First-principles data

Formula & Symmetry & System & Functional & Remark & Result \\
\hline
S1 Sb2 Se1 Te1 & C2/m & - & MACE-MPA-0+D3(BJ) (machine-learned potential) & - & volume 27.8 Å³ per atom \\
LaCeInGe2 & Cmmm & - & MACE-MPA-0 (machine-learned potential) & - & bulk modulus 60 GPa \\
CaGeO3 wollastonite & P-1 & S substituting for O (site 8 of 9), 1 in 18 & DFT-HSE06 & - & substitution energy 3.14 eV \\
monoclinic Cs$_5$F$_4$Cl & C2/m & neutral H interstitial, 30-atom supercell & r2SCAN0 & - & largest spin moment on one atom 0.027 μB \\
monoclinic BiAg$_5$Ba$_2$S$_6$ & C2/m & - & PBEsol+D3(BJ) & - & calculated widest gap near the Fermi level 1.151 eV; calculated gap between filled and empty levels 1.151 eV \\
AuTlS2 & P4/mbm & Ni substituting for Au, 1 in 8 & DFT-PBEsol & - & substitution energy -0.39 eV \\
tetragonal Ta$_8$Ti & I4/mmm & (100)-oriented surface, 9.8 Å thick & DFT-r2SCAN & - & calculated band gap 0.00 eV \\
trigonal W$_3$TaSe$_7$Te & P3m1 & Bi dopant on a Te site, substituted fraction x = 1/4 & r2SCAN+rVV10 & - & lattice constant a 3.337 Å; lattice constant c 26.80 Å; mean distance from the doped site to its 3 nearest neighbours 3.026 Å; change in volume per atom -0.289 % \\
AuYSrSe$_3$ & - & (010)-cut slab, thickness ≈ 8 Å, indices referred to the ordered cell & DFT-HSE06 & - & calculated band gap 2.71 eV \\
cubic CoK$_2$F$_6$ & Fm-3m & - & DFT-PBEsol & - & net magnetic moment 0.11 μB per atom \\
monoclinic Al$_8$Ga$_2$P$_4$Sb$_5$As & C2 & - & DFT-r2SCAN & - & mean electron effective mass 0.24 electron masses \\
rhombohedral Zn$_3$BeSe$_4$ & R3m & - & DFT-HSE06 & - & calculated band gap 2.76 eV \\
MoWRu4Ni4 & Amm2 & - & DFT-PBEsol & - & density of states within about 0.4 eV of the Fermi level 1.224 states/eV per atom; shear modulus (Hill average) 117.2 GPa; Young's modulus (Hill average) 309.0 GPa; highest zone-centre vibration of the computed cell 254.9 cm⁻¹; energy of mixing from MoRu2Ni2 and WRu2Ni2 in the I4mm structure -0.990 meV/atom; Poisson's ratio (Hill average) 0.319 \\
monoclinic HgTeSe$_2$ & C2/m & nanosheet, 2-layer & HSEsol & - & electron affinity 4.04 eV \\
monoclinic InAuMgCa & C2/m & - & DFT-PBEsol & - & elastic Debye temperature 219.8 K \\
monoclinic Al$_5$As$_3$Sb$_2$ & Cm & Te dopant on an As site (site 1 of 2), substituted fraction x = 1/15 & DFT-r2SCAN & - & lattice constant a 7.196 Å; lattice constant b 20.86 Å; lattice constant c 4.181 Å; mean distance from the doped site to its 4 nearest neighbours 2.727 Å; change in volume per atom 0.808 % \\
tetragonal MnW$_2$Ti & P4/nmm & - & v2-sregTM & - & calculated band gap 0.00 eV \\
HfTa3Mn2Au18 & I4mm & - & N12 & - & density of states within about 0.4 eV of the Fermi level 1.132 states/eV per atom; spin polarisation near the Fermi level -20.04 %; largest spin moment on one atom 3.976 μB \\
Ti2Nb & - & (001) film, about 13 Å thick, with Zr for the outermost Ti & MGGAC & - & work function 3.34 eV \\
Mn2FeC6N6 & P-31m & neutral Mn vacancy, 30-atom cell, from the pure elements & DFT-HSE06 & doubtful: it includes the strain energy of another functional's geometry & formation energy 4.93 eV \\
monoclinic Zr$_2$SeTe$_2$S & Cm & - & r2SCAN+D3(BJ) & - & bulk modulus 29 GPa \\
BaPtAl2 & Cmcm & (001) surface, 14.6 Å film & HSE12s & doubtful: it includes the strain energy of another functional's geometry & surface energy 0.99 J/m² \\
IrPt & P4/nmm & (100) surface, 5.5 Å film & vdW-DF3-opt2 & - & density of states within about 0.2 eV of the Fermi level 1.129 states/eV per atom \\
tetragonal ZnCu$_2$Au & I-4m2 & (100)-oriented surface, 3.8 Å thick & DFT-r2SCAN & - & mean distance to the nearest neighbour 2.558 Å; distance between the film's outermost nuclei 1.963 Å; shortest distance between two atoms 2.524 Å \\
monoclinic MoWSSe$_3$ & P2$_1$/m & - & MACE-MPA-0+D3(BJ) (machine-learned potential) & - & lowest optical phonon at the zone centre (negative if imaginary) 22.61 cm⁻¹ \\
AlGaIn2Te4(100) surface & I-42m, tetragonal & t_film = 16.6 Å & DFT (LDA) & doubtful: it includes the strain energy of another functional's geometry & surface energy 0.27 J/m² \\
orthorhombic InPd$_2$ & Pnma & (100)-oriented surface, 5.6 Å thick & PET-OMAD-S (machine-learned potential) & - & surface energy 1.35 J/m² \\
tetragonal VZn$_2$AcN$_4$ & I-42m & neutral antisite Zn on the N sublattice, 32-atom supercell & DFT-r2SCAN & - & net spin moment of the cell 1 μB; largest spin moment on one atom 0.554 μB \\
hexagonal CuScGe & P-62m & (10-10)-oriented surface, 11.1 Å thick & DFT-r2SCAN & - & density of states within about 0.2 eV of the Fermi level 0.272 states/eV per atom \\
lakargiite (calcium zirconate) & - & Hf dopant on a Ca site, substituted fraction x = 1/8 & vdW-DF & - & calculated widest gap near the Fermi level 4.276 eV; calculated gap between filled and empty levels 0.000 eV \\
trigonal Ni$_2$CoHf$_2$Si$_4$ & P3m1 & neutral Si self-interstitial, 36-atom supercell, elemental reference states & MS0 & doubtful: it includes the strain energy of another functional's geometry & formation energy -0.56 eV \\
TiMo3Se3Te5 & P1 & neutral Te vacancy (site 1 of 5), 24-atom cell, from the pure elements & DFT-HSE06 & doubtful: it includes the strain energy of another functional's geometry & formation energy 3.04 eV \\